Calculated properties

Ag<sub>4</sub>Zn<sub>3</sub>In [Immm]
functional: r²SCAN
real part of the relative permittivity at 633 nm: -19
imaginary dielectric function ε<sub>2</sub>(633 nm): 24

Ag<sub>12</sub>In<sub>3</sub>Sn [P4/mmm]
functional: r²SCAN
real part of the relative permittivity at 633 nm: -20
imaginary dielectric function ε<sub>2</sub>(633 nm): 6.5

Sn<sub>3</sub>PSe<sub>2</sub> [I4/mmm]
functional: r2SCAN+rVV10
real part of the relative permittivity at 633 nm: 11
imaginary dielectric function ε<sub>2</sub>(633 nm): 44

Pd9Te4 [P21/c]
functional: r²SCAN
real part of the relative permittivity at 633 nm: -5.5
imaginary dielectric function ε<sub>2</sub>(633 nm): 16

Zr<sub>2</sub>Ni<sub>2</sub>Pd<sub>2</sub>InAl [P-4m2]
functional: r²SCAN
real part of the relative permittivity at 633 nm: 5.8
imaginary dielectric function ε<sub>2</sub>(633 nm): 14

Zr<sub>2</sub>Pd<sub>2</sub>Zn<sub>3</sub> [C2/m]
functional: r²SCAN
real part of the relative permittivity at 633 nm: -4.4
imaginary dielectric function ε<sub>2</sub>(633 nm): 17

Y<sub>3</sub>SbS<sub>2</sub> [P-3m1]
functional: r²SCAN
real part of the relative permittivity at 633 nm: -2.3
imaginary dielectric function ε<sub>2</sub>(633 nm): 7.4

Y<sub>2</sub>TiIr<sub>4</sub>P<sub>3</sub> [P-4m2]
functional: r²SCAN
real part of the relative permittivity at 633 nm: 12
imaginary dielectric function ε<sub>2</sub>(633 nm): 10

LaScNi2P2 [P-3m1]
functional: r²SCAN
real part of the relative permittivity at 633 nm: 3.6
imaginary dielectric function ε<sub>2</sub>(633 nm): 13

LaScCu2Sn2 [P-3m1]
functional: r²SCAN
real part of the relative permittivity at 633 nm: 5.6
imaginary dielectric function ε<sub>2</sub>(633 nm): 16

BaMg<sub>4</sub>Ag<sub>2</sub> [P4<sub>2</sub>/mnm]
functional: r²SCAN
real part of the relative permittivity at 633 nm: -13
imaginary dielectric function ε<sub>2</sub>(633 nm): 19

MgRhIrGe [F-43m]
functional: r²SCAN
real part of the relative permittivity at 633 nm: 4.5
imaginary dielectric function ε<sub>2</sub>(633 nm): 19

Mg<sub>2</sub>IrSi<sub>2</sub> [P4/mbm]
functional: r²SCAN
real part of the relative permittivity at 633 nm: 9.7
imaginary dielectric function ε<sub>2</sub>(633 nm): 11

NbCo<sub>2</sub>B<sub>4</sub> [Immm]
functional: r²SCAN
real part of the relative permittivity at 633 nm: 1.1
imaginary dielectric function ε<sub>2</sub>(633 nm): 25

La6PSe5 [C2/m]
functional: r2SCAN+rVV10
real part of the relative permittivity at 633 nm: 0.25
imaginary dielectric function ε<sub>2</sub>(633 nm): 1.9

Ni<sub>20</sub>Zn<sub>3</sub>B<sub>6</sub> [Fm-3m]
functional: r²SCAN
real part of the relative permittivity at 633 nm: -8.7
imaginary dielectric function ε<sub>2</sub>(633 nm): 18

LaSeS [P4/nmm]
functional: r²SCAN
real part of the relative permittivity at 633 nm: 1.0
imaginary dielectric function ε<sub>2</sub>(633 nm): 0.91

Sr<sub>2</sub>Au<sub>3</sub>In<sub>6</sub> [P-62m]
functional: r²SCAN
real part of the relative permittivity at 633 nm: -6.4
imaginary dielectric function ε<sub>2</sub>(633 nm): 20

ScH3 [Fm-3m]
functional: r²SCAN
real part of the relative permittivity at 633 nm: -1.0
imaginary dielectric function ε<sub>2</sub>(633 nm): 16

Zr<sub>2</sub>CuAl [Amm2]
functional: r²SCAN
real part of the relative permittivity at 633 nm: 0.35
imaginary dielectric function ε<sub>2</sub>(633 nm): 15

MnRh<sub>2</sub>Zn [Fm-3m]
functional: r²SCAN
real part of the relative permittivity at 633 nm: -0.88
imaginary dielectric function ε<sub>2</sub>(633 nm): 23

Ca5In2 [R-3m]
functional: r²SCAN
real part of the relative permittivity at 633 nm: -4.2
imaginary dielectric function ε<sub>2</sub>(633 nm): 15

Ti<sub>2</sub>NbPd [P4/mmm]
functional: r²SCAN
real part of the relative permittivity at 633 nm: -9.3
imaginary dielectric function ε<sub>2</sub>(633 nm): 25

LuRuB<sub>2</sub> [Pnma]
functional: r²SCAN
real part of the relative permittivity at 633 nm: 7.8
imaginary dielectric function ε<sub>2</sub>(633 nm): 22